Simulation summary

compound & space group & case & theory & average electron effective mass [m0] \\
\hline
KFeSe2 & C2/c & -1.5% biaxial strain in the (001) plane & DFT (LDA) & 1.99 \\